At the PBEsol level, Al₃Pt₂ in P3̄m1 (uniaxial strain ∥ [0001]: +2.4%, transverse dimensions constant) (remark: without LO-TO splitting) shows a highest Γ-point phonon frequency of 327 cm^-1.
At the PBEsol level, InTlB₂O₆ in R3̄ (biaxially strained by -2% in the (112̄0) plane) shows an electron effective mass m* of 0.45 m_0.
As measured, unstrained ZnTe (cubic (Td), F-43m) has an electron mass of 0.12 m_e (single crystal). According to GLLB-SC, wurtzite ZnTe in P63mc (+2% uniaxial strain along [11-20]) has an electron effective mass m* of 0.10 m_0.
At the PET-OMAD-S (machine-learned potential) level, In₃SiSn₄ in Cmmm (remark: doubtful) shows a volume per atom of 24.7 Å3/atom.